First-principles data

c-In$_2$O$_3$, defect pair of a Ti-on-In substitution and a N-on-O substitution, energetically preferred configuration in each charge state by DD-r2SCAN (remark: the supercell may bias an open shell's anisotropy; not checked against measurements) => lowest (most negative or least positive) strain derivative of the formation energy among defect orientations, (001) biaxial tension, charge state +3, Fermi level at the valence band maximum -85 meV/%, largest (most positive) strain derivative of the formation energy among defect orientations, (001) biaxial tension, charge state +3, Fermi level at the valence band maximum 32 meV/%, lowest slope of formation energy vs. tensile strain among defect orientations, uniaxial stress along [110], charge +3, Fermi level at the valence band maximum -32 meV/%, max. dE_f/dε over orientations (uniaxial stress ∥ [110], tensile ε > 0, q = +3, E$_F$ = E$_{VBM}$) 25 meV/%
gas-phase abstraction from Ta(CH$_3$O)$_5$ by atomic fluorine to form Ta(CH$_3$O)$_4$(HCHO) and HF by transition-state theory with Eckart tunneling on PW6B95-D3(BJ)//ωB97X-D3(BJ) (remark: not checked against measurements; in ωB97M-V at 300 °C it's limited by collisions, so only an upper bound; overstated, as the saddle lies below the reactants) => log10(k$_∞$/cm³ molecule⁻¹ s⁻¹) at 100 °C -9.3, log10(k$_∞$/cm³ molecule⁻¹ s⁻¹) at 200 °C -9.2, log10(k$_∞$/cm³ molecule⁻¹ s⁻¹) at 300 °C -9.2, log10(k$_∞$/cm³ molecule⁻¹ s⁻¹) at 400 °C -9.2
ScSi(s) formation via ScI$_3$(g) + 5/6 Si$_3$H$_8$(g) → ScSi(s) + 3/2 SiI$_2$(g) + 10/3 H$_2$(g) by RPBE//rev-vdW-DF2 (remark: this method missed its lab check, putting depositions too far uphill) => electronic energy of reaction 2.30 eV, free energy of reaction, ΔG$_r$, at 200 °C and a partial pressure of 1 bar for each gas 0.64 eV, free energy of reaction, ΔG$_r$, at 300 °C and a partial pressure of 1 bar for each gas 0.33 eV, free energy of reaction, ΔG$_r$, at 400 °C and a partial pressure of 1 bar for each gas 0.02 eV
amorphous In-Ga-Zn oxide (In:Ga:Zn = 3:2:1), In atom (bonded to 5 O; 3.73 Å from the defect) at an O vacancy holding one H (charge +1; as H on metal; the missing O was bonded to 2 In, 1 Ga and 1 Zn; nearest metals Ga at 1.9 Å, Zn at 2.1 Å, In at 2.3 Å, In at 2.7 Å and In at 3.2 Å) by HSE06 on r2SCAN geometries (remark: such values missed their lab check, which had only other elements; a learned potential made the glass) => nuclear quadrupole interaction constant C_Q(¹¹⁵In) 271 MHz
O_i point defect near the interface of a-HfO$_2$ on a-In$_3$GaZn$_2$O$_8$, amorphous In$_3$GaZn$_2$O$_8$ side of interface 2, depth 4.3 Å, bound to 2 In and 2 Zn in the +2 charge state, 3 In and 1 Zn in the -2 state by HSE06 hybrid DFT (remark: one site in one model; the glass itself may hold the carrier; includes a wider rearrangement of the stack; the defect moves or rebonds away from this site; not converged with the cell's size; this method missed its lab check; includes rebonding) => mass-weighted atomic displacement on charge capture or emission, ΔQ (+1/-2) 31.6 amu^½ Å
α-Al$_2$O$_3$(0001) surface without adsorbates, band of the antisymmetric C-H stretch of CH3 bonded to N (the lower in wavenumber of 2 such; 2 modes per cell) at the reacting site after the step SiMe2(NMe2)2 → SiMe2(NMe2)* + NMe2*, slab model with a cell area of 1.4 nm² by r2SCAN+rVV10 (remark: not checked against measurements; other bonds also changed, which the equation doesn't show; the product may have lower forms) => IR intensity per cell with the field normal to the surface 7.8 km/mol
a-In-Ga-O (cation ratio In:Ga = 3:1), O atom (bonded to 2 In and 1 Ga; 3.58 Å from the defect) at interstitial H (charge -1; as H on metal; nearest metals In at 1.8 Å, In at 2.0 Å, Ga at 2.9 Å, In at 3.1 Å and In at 3.3 Å) by LAK on r2SCAN geometries (remark: such values missed their lab check; a learned potential made the glass; usually not the lowest form at this charge) => NQCC C_Q for ¹⁷O 4.96 MHz
cubic AlP (No. 216), (100) cleavage, fracture surfaces ending in Al and P layers respectively, originally 1.37 Å apart by r2SCAN meta-GGA (remark: not checked against measurements; may depend on the slab's thickness) => work of cleavage into two relaxed (1×1) surfaces 5.26 J m⁻², rigid W$_{sep}$ (both faces together, unrelaxed) 5.38 J m⁻², unrelaxed work of separation per bond broken 2.51 eV
antipolar orthorhombic (Pbca) ZrO2 with La on 6.25% of the cation sites and H on 3.12% of the anion sites, stress-free, one quasi-random Zr30La2O62H2 cell by r2SCAN meta-GGA (remark: not checked against measurements) => total energy relative to the ferroelectric orthorhombic phase (Pca21) -3.6 meV per formula unit
added rhodium atom in amorphous silicon oxycarbide with 9% C and no H, averaged over cells with only the lowest-energy site of each counted by PBEsol on r2SCAN geometries (remark: not checked against measurements; the glass is a bond-switching model) => ε(0/-) − E$_v$ 2.54 eV
HCOOH* → CHOH* + O* on acac-precovered Ir(211) (1.6 acac/nm²), 1.82 nm² cell, acac: acetylacetonate by harmonic transition-state theory on r2SCAN+rVV10//rev-vdW-DF2 (remark: the same calculation in rev-vdW-DF2 missed its lab check on clean surfaces' barriers; the layer rearranges into a lower form than its reference; the layer has a lower arrangement that the search missed; counts from the reactant's rearranged layer; the top may be too high, as its layer is in a higher form than the reactant's; the search may have missed a lower arrangement of the layer) => log10(k$_f$/s⁻¹) at 200 °C 3.6, log10(k$_f$/s⁻¹) at 300 °C 5.0, log10(k$_f$/s⁻¹) at 400 °C 6.0
monoclinic HfO2 (P21/c), N on O's site next to a vacancy of O, on the O site with 3 Hf neighbours at a mean 2.08 Å and the O site with 3 Hf neighbours at a mean 2.08 Å, net spin 1 μB at charge +2 and 0 μB at charge +1, in a metastable form at charge +1 by DD-r2SCAN (remark: one charge is never the lowest (negative U); the host also self-traps holes; such values missed their lab check) => vertical emission energy for radiative hole capture at charge state +1 1.16 eV, optical ionization energy (vertical) for hole detrapping from charge +2 3.66 eV
ZnS (F-43m), in shear on (111) along [11-2], other stresses relaxed by r2SCAN meta-GGA => shear force per unit deformed area at 42% shear strain 5.52 GPa, shear force per unit deformed area at 45.5% shear strain 5.77 GPa, shear force per unit deformed area at 49% shear strain 5.99 GPa, shear force per unit deformed area at 52.5% shear strain 6.09 GPa, shear force per unit deformed area at 56% shear strain 6.04 GPa, shear force per unit deformed area at 59.5% shear strain 5.58 GPa
reaction of H$_3$O⁺(aq) with the low-k SiOCH model cluster Si(CH$_3$)(OH)$_2$-OSiH$_3$ that hydrolyzes the Si–O bond, microsolvated by 4 extra waters, 1 mol/L etchant, associative route by ωB97M-V/SMD//B3LYP-D4 (remark: this method missed its lab check; in ωB97M-V/SMD it lies below a neighboring minimum, so is no barrier from that side; probably too high, as the hydronium must stay beside the bond) => ΔG‡(TS1) relative to separated reactants (Si–O formation + 2 H transfers, 25 °C) 78.8 kJ/mol
reaction of adsorbed CH$_3$OH with adsorbed F to give adsorbed CH$_3$O and adsorbed HF on Rh(111) pre-covered with 9.9 F atoms per nm², periodic surface cell of 1.01 square nanometres by rev-vdW-DF2 (remark: this method missed its lab check on clean surfaces' barriers; an adsorbed state may be short-lived) => reverse reaction barrier with respect to separately adsorbed products 1.25 eV
monoclinic ZrO$_2$, defect pair of a N-on-O substitution and a Ca-on-Zr substitution, charge +1, at a 3-fold site of O, C1 symmetry, atom: the defect's N, with 1 O, 2 Zr and 1 Ca as neighbours by r2SCAN meta-GGA => largest eigenvalue of the on-site force-constant matrix (all other atoms held fixed) 58.1 eV/Å², middle eigenvalue of the on-site force-constant matrix with all other atoms held fixed 7.27 eV/Å², self-force constant along the softest principal axis with the rest of the lattice frozen 6.05 eV/Å²
(101)-oriented alpha-cristobalite SiO$_2$ with 4.9 Q3 Si-OH surface sites per nm², band of the torsion of OH bonded to Si (one mode per cell) at the reacting site after the step Hf-O-H* + AlMe3 → Hf-O-AlMe2* + CH4 (earlier: HfCl4 binds at O-H and loses Cl as HCl, then H2O replaces the grafted group's Cl with OH, releasing HCl (three times)), slab model with a cell area of 1.6 nm² by GGA-PBEsol (remark: such values missed their lab check in r2SCAN+rVV10; the product may have lower forms) => harmonic wavenumber 972 1/cm
clean Si(111) 2×2 adatom reconstruction, band of the antisymmetric As-H stretch of AsH2 bonded to Si (one mode per cell) at the reacting site after the step AsH3(g) → AsH2* + H* (at an adatom and the nearest rest atom (bare Si and bare Si)), slab model with a cell area of 1.5 nm² by rev-vdW-DF2 (remark: not checked against measurements; the product may have lower forms) => IR intensity per cell with the field normal to the surface 0.0 km/mol
amorphous multicomponent oxide with In, Ga and Zn cations in a mole ratio of 5:1:6, Zn atom (bonded to 4 O; 3.68 Å from the defect) at an O vacancy (charge 0; the missing O was bonded to 4 Zn; nearest metals Zn at 1.6 Å, Zn at 1.6 Å, Zn at 1.7 Å, Zn at 2.1 Å and Ga at 3.5 Å) by LAK on r2SCAN geometries (remark: such values missed their lab check; a learned potential made the glass) => nuclear quadrupole coupling constant C_Q of ⁶⁷Zn 23.0 MHz
GaN(10$\bar{1}$0) surface with one OH on every surface Ga atom and one H on every surface N atom, etch step *Ga + *NH + HF(g) + H2O(g) → *Ga-F + *NH-H + H2O(g) (HF splitting its H-F bond over Ga and NH, with H2O as the proton's relay), lateral cell size: 0.99 nm² by HSE06-D3(BJ)//r2SCAN+rVV10 (remark: not checked against measurements; a higher saddle may lie on the way; other bonds change too; the saddle may be that of another motion) => intrinsic activation barrier (referenced to the adsorbed reactants) 1.07 eV, transition-state energy relative to the separated reactants -0.16 eV, ΔE‡_rev (from an intermediate) 1.36 eV
amorphous multicomponent oxide with In, Ga and Zn cations in a mole ratio of 10:1:1, Zn atom (bonded to 4 O; 2.82 Å from the defect) at an O vacancy holding one H (charge -1; as H on metal; the missing O was bonded to 4 In; nearest metals In at 2.0 Å, In at 2.0 Å, In at 2.5 Å, In at 2.5 Å and Zn at 3.4 Å) by LAK on r2SCAN geometries (remark: such values missed their lab check; a learned potential made the glass; it may ionize in a larger cell; metals trap two of the electrons, and in HSE06 such forms are almost never as stable as charge +1) => nuclear quadrupole coupling constant C_Q of ⁶⁷Zn 20.5 MHz
intermediate (INT) along the aqueous-phase pathway for Si–O bond breaking by the OH⁻ anion in the Si(OH)$_3$-OSi(OSiH$_3$)$_3$ cluster model of SiO$_2$, 3 further explicit waters, etchant at 1 mol/L, associative path; at this point: adduct by ωB97M-V/SMD//B3LYP-D4 => Wiberg bond order between the central Si and the leaving O 0.52, IAO-derived charge of the silicon center 1.86 e, charge of the departing O atom in the intrinsic atomic orbital basis -1.02 e
bilayer model 2 of a-SiO$_2$ on top of a-InGaZnO$_4$, O atom (bonded to 2 Ga at 1.90 to 1.94 Å, 1 In at 2.17 Å and 1 Zn at 2.28 Å; 2.9 Å from the defect's centre; 1.7 Å into the amorphous InGaZnO4 from the interface) at an O vacancy with added N (charge -1; 2.2 Å into the amorphous InGaZnO4 from the interface) in a stack by HSE06 ΔSCF (remark: atoms' shifts narrowly missed their lab check; one small model of the interface; includes a wider rearrangement of the stack) => O 1s BE shift (reference: mean peak position inside the amorphous InGaZnO$_4$, defect absent) -0.18 eV
H$_2$SO$_4$-assisted hydrolysis of the Si–O bond in the SiO$_2$ cluster model Si(OSiH$_3$)$_3$-OH in aqueous solution, 3 additional explicit water molecules, 1 M preassociated etchant, associative pathway by ωB97M-V/SMD//B3LYP-D4 (remark: this method missed its lab check; the change with temperature is unreliable) => Gibbs energy of activation at 80 °C taken as the largest increase from the reactants or any preceding minimum 83.4 kJ/mol, decadic logarithm of the Eyring–Polanyi rate per bond in s⁻¹ at 80 °C with the pre-formed etchant complex at 1 mol dm⁻³ 0.5, Gibbs energy of activation at 160 °C taken as the largest increase from the reactants or any preceding minimum 98.7 kJ/mol, decadic logarithm of the Eyring–Polanyi rate per bond in s⁻¹ at 160 °C with the pre-formed etchant complex at 1 mol dm⁻³ 1.1
h-BN (No. 194), B-on-N antisite, M$_{tot}$ = 0 μ_B at q = 0, M$_{tot}$ = 1 μ_B at q = -1 by r2SCAN meta-GGA (remark: this method missed its lab check) => ε(0/-) − E$_v$ 2.74 eV, E$_c$ − ε(0/-) 2.05 eV
reaction Ni(CO)4* → Ni(CO)3* + CO* on Ni-terminated δ-Ni2Si(100) (axes b < a < c) precovered with 4.8 I per nm², periodic surface cell of 1.05 square nanometres by rev-vdW-DF2 (remark: this method missed its lab check on clean surfaces' barriers; the saddle has no imaginary mode on a rigid slab; the layer rearranges into a higher form than its reference, and a lower one may exist) => E$_{TS}$ relative to the gas-phase reactant -1.95 eV
a-In-Ga-O (cation ratio In:Ga = 1:5), In atom (bonded to 6 O at 2.09 to 2.52 Å), defect-free quenched configuration #5 by LAK on r2SCAN geometries (remark: such values missed their lab check, which had only other elements; a learned potential made the glass) => nuclear quadrupole interaction constant C_Q(¹¹⁵In) 242 MHz
ordered Hf$_{0.5}$Zr$_{0.5}$O$_2$ (No. 7), defect pair of an O-site vacancy and a Sc-on-Hf substitution, O site, CN = 2 Hf + 1 Zr, ⟨d⟩ = 2.11 Å, M = 1 μB (q = -2) and 0 μB (q = -3), metastable geometry for q = -2 by r2SCAN meta-GGA (remark: the pair isn't bound at some charges; from an extrapolated curve; such values missed their lab check) => reorganisation energy λ for q = -3, starting at the q = -2 equilibrium geometry 0.69 eV, Huang-Rhys parameter for charge state -3, from the relaxed geometry of charge state -2 22
Pt(111) clean surface, reaction Cu(acac)2 → Cu(acac)* + acac* (dissociative adsorption), 1.07 nm² simulation cell by r2SCAN+rVV10 (remark: this method missed its lab check on barriers; a higher saddle may lie on the way; crowded by its periodic images; its electronic state is in doubt; the saddle covers only a later part of the step) => transition-state energy relative to the adsorbed state 0.74 eV, transition-state energy relative to the separated reactants -2.24 eV
Si2CN4 (Aea2), Mn on Si's site by HSE06 hybrid DFT => d$_{min}$(Mn–N), q = -2 2.00 Å, manganese displacement from the lattice site in the -2 charge state 0.33 Å
wurtzite GaN with 25% Be and 25% Si on the cation sublattice, σ = 0, Ga$_{24}$Be$_{12}$Si$_{12}$N$_{48}$ SQS (one configuration), homogeneous P reversal, wurtzite → h-BN-like → inverted wurtzite by r2SCAN+rVV10 (remark: this method missed its lab check; real films switch at far lower fields) => intrinsic coercive field for forward switching, from the steepest slope of the energy path 42.5 MV/cm, E$_c$,int from the path's maximum slope, backward direction 43.3 MV/cm
β-Si$_3$N$_4$(0001) surface terminated with 6.0 NH$_2$ and 6.0 NH per nm², band of the C-C stretch of CH bonded to two C and Hf (mixed with the bend of CH bonded to two C and Hf; C-C stretch of CH3 bonded to C; the highest in wavenumber of 3 such; one mode per cell) at the reacting site after the step N-H* + Hf(MeCp)2Me(OMe) → N-Hf(MeCp)2(OMe)* + CH4, slab model with a cell area of 1.5 nm² by r2SCAN+rVV10 (remark: such values missed their lab check in r2SCAN+rVV10; the product may have lower forms) => harmonic wavenumber 1524 1/cm, harmonic wavenumber ν̃ of the deuterated analogue (D instead of H) 1483 1/cm